First-principles data

We ran BEEF-vdW on orthorhombic Al2NbTa (space group Cmmm, orthorhombic) and found that its V/N is 16.8 Å³/atom.
When Cd2ZnSeTe2 (space group I-4m2) (+1.2% shear strain between [001] and [100]) is calculated with Stillinger-Weber (force field) (remark: without LO-TO splitting), the top zone-centre optical mode is 266 1/cm.